Computed values

- dissociation of adsorbed SiI$_{2}$N(C(CH$_{3}$)(NCH(CH$_{3}$)$_{2}$))(CH(CH$_{3}$)$_{2}$) into adsorbed iPr-amd and adsorbed SiI$_{2}$ on Co/Si-terminated CoSi$_{2}$(110), iPr-amd: N,N'-diisopropylacetamidinate: harmonic transition-state theory on r2SCAN+rVV10//rev-vdW-DF2 (remark: the same calculation in rev-vdW-DF2 missed its lab check on barriers; an adsorbate has partly split; further bonds break past the saddle) log10 of the reverse reaction rate per site in s⁻¹ at unit coverages and 300 °C 2.2
- a single Y adatom on Au(100): GGA-PBEsol (remark: the same calculation in r2SCAN+rVV10 missed its lab check on barriers; the adatom is metastable, as it's lower once it enters or rearranges the surface) hopping diffusion barrier E$_{hop}$ along the lowest-barrier direction 0.798 eV, activation barrier for atomic exchange between the adatom and the surface layer 0.164 eV
- Sn substituting for Rh at the Σ3 (111)[1$\bar{1}$0] symmetric tilt grain boundary in RhAl with the CsCl structure, replacing Rh at the most open boundary site, coverage of one solute atom per 0.61 nm²: r²SCAN (remark: not checked against measurements) solute segregation energy, referenced to a substitutional site in bulk RhAl (negative values favour segregation) -2.00 eV
- alpha-gallium(III) nitride, germanium incorporated on the gallium sublattice next to calcium incorporated on the gallium sublattice ($\mathrm{Ge_{Ga}}$–$\mathrm{Ca_{Ga}}$), charge +1, spin 1/2, about C1 symmetry, nucleus: Ca with 4 N at 2.19 to 2.27 Å, part of the defect, 2.25 Å from the atom with the most spin: HSE (remark: the isotropic part lacks core polarization) smallest-magnitude principal value of the ⁴³Ca hyperfine tensor -8.35 MHz, principal ⁴³Ca hyperfine coupling of middle magnitude -8.45 MHz, ⁴³Ca hyperfine tensor eigenvalue of largest absolute value -29.5 MHz
- amorphous ternary oxide containing indium and zinc in a mole ratio of 2 to 1, O atom (bonded to 4 In; 2.74 Å from the defect) at interstitial H (charge -1; as H on metal; nearest metals In at 1.9 Å, In at 2.0 Å, Zn at 2.9 Å, In at 3.1 Å and In at 3.1 Å): r²SCAN (remark: such values missed their lab check; a learned potential made the glass; usually not the lowest form at this charge) ¹⁷O C_Q 1.70 MHz, asymmetry η$_{Q}$ of the quadrupole coupling tensor 0.75
- near-interface O vacancy with 2 N substituted for 2 O beside it, for amorphous SiO$_{2}$ on amorphous InGaZnO$_{4}$, 0.3 Å deep in a-SiO$_{2}$, measured from interface 1: r²SCAN (remark: one site in one model; a metastable level in HSE06; the defect moves or rebonds away from this site; includes a wider rearrangement of the stack; the same calculation in HSE06 missed its lab check) E$_{t}$ − E$_{v}$ (+1/0), a-InGaZnO$_{4}$ 0.37 eV
- single Au adatom on bare rutile TiO2(110): r2SCAN+rVV10 (remark: this method missed its lab check on metal adatoms; depends on the slab's thickness) adatom adsorption energy, E$_{ads}$ = E(slab+atom) − E(slab) − E(atom) -1.037 eV
- amorphous ternary oxide containing indium and zinc in a mole ratio of 1 to 2, O atom (bonded to 4 Zn; 3.21 Å from the defect) at an O vacancy holding one H (charge +1; as H on metal; the missing O was bonded to 4 Zn; nearest metals Zn at 1.9 Å, Zn at 1.9 Å, Zn at 2.4 Å, Zn at 3.1 Å and Zn at 3.2 Å): r²SCAN (remark: such values missed their lab check; a learned potential made the glass; the sign means little, as η is near 1) ¹⁷O C_Q 2.08 MHz, asymmetry η$_{Q}$ of the quadrupole coupling tensor 0.98